compound; symmetry; system; functional; remark; result
ordered Mg0.5Zn0.5Se; P-4m2; interstitial Si atom, alloy with an ordered atomic arrangement; r2SCAN+rVV10; "the spin is unsure; a lower state may be missing; the guest may have taken a host atom's site"; unpaired electrons (charge +4) 0.0
a-InGaZnO (In:Ga:Zn = 4:1:1); -; O atom (bonded to 4 In at 2.05 to 2.51 Å), undefected host, quenched structure no. 7; DFT (r2SCAN); "such values missed their lab check; a learned potential made the glass"; "quadrupole coupling C_Q of ¹⁷O 2.65 MHz; field-gradient asymmetry η 0.80"
Sn in place of one Ni atom 5.2 Å below the ferromagnetic Ni(100) surface; -; -; BEEF-vdW on rescaled rev-vdW-DF2 geometries; the same calculation in rev-vdW-DF2 missed its lab check on pure metals; substitution energy (Sn taken from solid α-Sn, Ni returned to ferromagnetic solid Ni) -0.11 eV
Pt2Al3; P-3m1; interstitial O next to a vacancy of Al, vacancy on the 1a Al site; LAK + defect scattering theory; "not checked against measurements; only metastable, as the same atoms are lower as a pair"; residual resistivity in the dilute limit (averaged over directions) 40.4 μΩ cm per at.%
amorphous In-Ga-Zn oxide (In:Ga:Zn = 1:3:6); -; "O atom (bonded to 1 Ga and 3 Zn; 2.79 Å from the defect) at interstitial H (charge -1; as H on metal; nearest metals Zn at 1.6 Å, Zn at 1.8 Å, Zn at 2.6 Å, Ga at 2.9 Å and Ga at 3.4 Å)"; LAK on r2SCAN geometries; "such values missed their lab check; a learned potential made the glass; usually not the lowest form at this charge; includes a lasting rearrangement of the glass"; quadrupole coupling C_Q of ¹⁷O 3.65 MHz
Si-rich hydrogenated amorphous silicon nitride (a-SiN:H, 13 at.% H, Si52N56H16 supercell); -; reaction Si-Si + HCl → Si-Cl + H-Si of one molecule with one Si-Si bond, at a representative 2.41 Å Si–Si bond, attacked Si coordinated by 1 H, 2 N and 1 Si, leaving Si by 3 N and 1 Si at 107°, 110° and 111° to the bond; r2SCAN+rVV10; "the glass is a bond-switching model; other bonds change too"; zero-point correction to the transition-state energy (relative to the free gas and the empty glass) 0.01 eV
ZrSiO4; I4_1/amd; substitutional Al impurity at the Si site complexed with an interstitial H atom, charge -1, spin 1/2, about C1 symmetry, nucleus: O with 1 Si at 1.61 Å and 2 Zr at 2.21 to 2.22 Å, 2.22 Å from the atom with the most spin; DD-PBE0 on HSE06 geometries; this charge is never the stable one; "isotropic ¹⁷O hyperfine coupling a 5.91 MHz; axial ¹⁷O hyperfine coupling b (A∥ = a + 2b) -1.55 MHz; net spin on the atom (in its Voronoi cell) 0.034 electrons"
amorphous indium-zinc oxide (1:5 In:Zn); -; "O atom (neighbours Zn at 1.90 Å (which has 3 O), Zn at 1.92 Å (3 O), Zn at 1.98 Å (4 O), Zn at 2.01 Å (4 O); 3.5 Å from the defect) at an O vacancy holding one H (charge +1; as H on metal; the missing O was bonded to 1 In and 3 Zn; nearest metals In at 2.0 Å, Zn at 2.1 Å, Zn at 2.3 Å, Zn at 3.1 Å and Zn at 3.2 Å)"; DFT (r2SCAN); "not checked against measurements; a learned potential made the glass; without the cell's charged background, about 0.2 eV higher per unit of positive charge; with the core hole its sign may differ"; "initial-state O 1s binding-energy shift (relative to its element's mean in the defect-free film) 0.49 eV; initial-state O 1s binding-energy shift (relative to the same atom without the defect) 0.56 eV"
amorphous Ti72Al18N10; -; melt-quenched, atoms at rest; LDA + Kubo-Greenwood on PBEsol geometries; "the same calculation in r2SCAN missed its lab check on glasses; one sample is partly crystalline; a learned potential made the glass"; residual resistivity 179 μΩ cm
a-InGaZnO (In:Ga:Zn = 5:1:6); -; "O atom (of a hydroxyl; neighbours Zn at 1.94 Å (which has 4 O), In at 2.13 Å (3 O); H at 0.979 Å; 0.98 Å from the defect) at interstitial H (charge -1; as a hydroxyl; nearest metals Zn at 2.6 Å, In at 2.7 Å, Ga at 2.8 Å, Zn at 2.8 Å and In at 2.8 Å)"; r2SCAN ΔSCF; "a learned potential made the glass; it may ionize in a larger cell; metals trap two of the electrons, and in HSE06 such forms are almost never as stable as charge +1; without the cell's charged background, about 0.2 eV higher per unit of positive charge"; core-level O 1s binding-energy shift (relative to its element's mean in the defect-free film) 0.75 eV
cubic TaC; -; Nb–vacancy pair moving on the Ta sublattice, path: the lowest for long-range travel; DFT-PBEsol; "a rival form or path lies close; not checked against measurements"; "lowest principal value of the saddle's elastic dipole less the ground state's orientation average (positive if it expands the crystal) -2.7 eV; middle principal value of the saddle's elastic dipole less the ground state's orientation average (positive if it expands the crystal) 10.0 eV; highest principal value of the saddle's elastic dipole less the ground state's orientation average (positive if it expands the crystal) 35.8 eV"
a-InGaZnO (In:Ga:Zn = 3:2:1); -; "O atom (bonded to 3 In and 1 Ga; to 2 In and 1 Ga without the defect; 3.45 Å from the defect) at interstitial H (charge -1; as a hydroxyl; nearest metals Zn at 2.2 Å, Zn at 2.4 Å, Zn at 2.5 Å, In at 3.0 Å and In at 3.1 Å)"; DFT (r2SCAN); "not checked against measurements; a learned potential made the glass; the structure isn't a minimum in HSE06; it may ionize in a larger cell; metals trap two of the electrons, and in HSE06 such forms are almost never as stable as charge +1; without the cell's charged background, about 0.2 eV higher per unit of positive charge; with the core hole its sign may differ"; "initial-state O 1s binding-energy shift (relative to its element's mean in the defect-free film) 0.03 eV; initial-state O 1s binding-energy shift (relative to the same atom without the defect) -0.07 eV"
single Bi adatom at a type-A step edge (square microfacet) of Cu(111); -; -; DFT-PBEsol; the same calculation in r2SCAN+rVV10 missed its lab check on metal adatoms; adsorption energy at the step's foot, from the free atom (negative if bound) -4.175 eV
monoclinic HfO2; P2_1/c; substitutional Ca impurity at the Hf site complexed with an O vacancy, charge -1, spin 1/2, on the O site with 3 Hf at a mean 2.08 Å, about C1 symmetry, nucleus: Ca with 6 O at 2.18 to 2.35 Å, part of the defect, 4.01 Å from the atom with the most spin; r2SCAN on HSE06 geometries; the isotropic part lacks core polarization; "isotropic ⁴³Ca hyperfine coupling a -19.5 MHz; axial ⁴³Ca hyperfine coupling b (A∥ = a + 2b) -2.35 MHz"
the reaction CH3N(CH3)CHC(CH2)O* → CH3N(CH2)CHC(CH2)O* + H* on Ni/Si-terminated NiSi(010) (axes b < a < c); -; -; RPBE//rev-vdW-DF2; -; activation barrier from the adsorbed reactant 1.17 eV
breaking of the silicon-oxygen (Si-O) bond of Si(CH2CH2CF3)(OH)2-OSiH3, a cluster model of a low-k film or a silane monolayer, by HF in water; -; 1 M etchant, 3 more waters treated explicitly, associative channel; ωB97M-V/C-PCM//B3LYP-D4; this method missed its lab check; "Gibbs energy barrier at 25 °C (largest rise from the reactants or any minimum reached first) 71.2 kJ/mol; log10 of the Eyring rate per bond in s⁻¹ (25 °C, 1 mol/L of etchant) 0.3"
Ga vacancy point defect near the junction of GaN(0001) and Al0.25Ga0.75N lattice-coherent with it in the plane; -; 6.1-Å depth in Al0.25Ga0.75N relative to interface 2, where Al0.25Ga0.75N meets the (000-1) N-face of GaN, 4 bonds to N; hybrid DFT (HSE06); "one site in one model; a metastable level; the defect moves or rebonds away from this site; includes a wider rearrangement of the stack; a broken-symmetry spin state; this method missed its lab check; includes rebonding"; "vertical level above valence band of GaN (charge +2 to +1) 2.69 eV; relaxation energy after the vertical transition (charge +2 to +1) 2.13 eV; mass-weighted displacement ΔQ between the charge states (+2/+1) 11.0 amu^½ Å"
θ-Al2O3; -; substitutional F impurity at the O site complexed with a substitutional F impurity at the O site, charge -1, spin 1/2, on the O site with 3 Al at a mean 1.83 Å and the O site with 3 Al at a mean 1.79 Å, about C1 symmetry, nucleus: O with 3 Al at 1.79 to 1.84 Å, 3.36 Å from the atom with the most spin; r2SCAN on HSE06 geometries; -; "quadrupole coupling eQVzz/h of ¹⁷O 2.59 MHz; net spin on the atom (in its Voronoi cell) 0.035 electrons"
Cl adsorbed on clean GaAs(110), coverage 3.0 nm⁻²; -; removal of one surface atom as GaCl(g), in-plane supercell area: 1.35 nm2; r2SCAN+rVV10; "not checked against measurements; a rebuilt layer, which a real surface needn't reach; an upper bound"; removal energy (at the easiest site found, with any ligands taken from the surface) 2.74 eV
the reaction AlFI2* → AlI2* + F* on Al-terminated D023-ZrAl3(110); -; -; harmonic transition-state theory on rev-vdW-DF2; this method missed its lab check on barriers; "log10 of the forward rate constant in s⁻¹ (200 °C) 8.3; log10 of the forward rate constant in s⁻¹ (300 °C) 9.1; log10 of the forward rate constant in s⁻¹ (400 °C) 9.7; log10 of the backward rate constant in s⁻¹ (300 °C, per site at unit coverages) 10.4; log10 of the reaction probability per collision from the gas (300 °C) 0.0"
Mo on N's site in free-standing monolayer h-BN; -; -; rev-vdW-DF2; "depends on the cell's size; not checked against measurements"; formation energy when neutral (from bcc Mo and N2 gas) 10.28 eV
amorphous indium-zinc oxide (1:2 In:Zn); -; In atom (bonded to 6 O at 2.08 to 2.61 Å), undefected host, quenched structure no. 3; DFT (r2SCAN); "such values missed their lab check, which had only other elements; a learned potential made the glass; the sign means little, as η is near 1"; "quadrupole coupling C_Q of ¹¹⁵In 134 MHz; field-gradient asymmetry η 0.94"
V(N(CH3)2)4(g) + CH3OH(g) → V(N(CH3)2)3(CH3O)(g) + HN(CH3)2(g); -; -; transition-state theory with Eckart tunneling on r2SCAN-D4//ωB97X-D3(BJ); the same calculation in ωB97M-V missed its lab check on rates; "log10 of the rate constant in cm³ molecule⁻¹ s⁻¹ (100 °C, high-pressure limit) -15.9; log10 of the rate constant in cm³ molecule⁻¹ s⁻¹ (200 °C, high-pressure limit) -15.7; log10 of the rate constant in cm³ molecule⁻¹ s⁻¹ (300 °C, high-pressure limit) -15.5; log10 of the rate constant in cm³ molecule⁻¹ s⁻¹ (400 °C, high-pressure limit) -15.4"
Ru(0001) (clean surface); -; ordered monolayer of the phosphonic acid C12H27O3P (R-PO(OH)2 → RPO3H* + ½ H2, R = dodecyl); optB88-vdW on rev-vdW-DF2 geometries; this kind of calculation missed its lab check; packing density with the lowest energy per molecule (out of 3.17, 3.97 and 4.54) 4.54 molecules/nm²